At the r²SCAN+rVV10 level, copper(II) aluminate spinel shows a spin magnetic moment of Cu of 0.69 Bohr magnetons.